First-principles data

DFT (PBEsol) run on MgLa6Si (P4/mmm) finished: mean atomic volume = 29.3 Å³/atom
DFT (PBEsol) run on Pt3Zn3Sb2 (Pmm2), at 4 GPa finished: mean atomic volume = 16.4 Å³/atom